DFT results

formula, space group, system, functional, strain normal to the (0001) plane [%]
Mo2CoNiP2, P-62m, +1% biaxial strain in the (0001) plane, DFT-PBE, -0.939
1T-titanium(IV) telluride, P-3m1, -1.6% biaxial strain in the (0001) plane, r²SCAN+D3(BJ), 1.398
TiSi4C5, R3m, -2% biaxial strain in the (0001) plane, DFT-PBEsol, 0.672
SnGe9Si2, P3m1, +1.2% biaxial strain in the (0001) plane, DFT-PBEsol, -0.466
InCu3O2, R-3m, -1.6% biaxial strain in the (0001) plane, DFT-PBEsol, 1.830
La2Ni4Zn3Ge3, P6/mmm, -2.4% biaxial strain in the (0001) plane, DFT-PBEsol, 1.950
HfTiC, R3m, -1% biaxial strain in the (0001) plane, DFT-PBE, 0.622
hexagonal chromium disilicide, -, -1.5% biaxial strain in the (0001) plane, DFT-PBE, 0.808